First-principles data

When Ga3Al3P5As (P3m1) is calculated with HSE06 hybrid DFT (remark: doubtful: it includes the strain energy of another functional's geometry), the formation energy is -0.59 eV/atom.
When ZrTi4NbN6 (P3m1) is calculated with PET-OMAD-S (machine-learned potential), the formation energy is -1.82 eV/atom.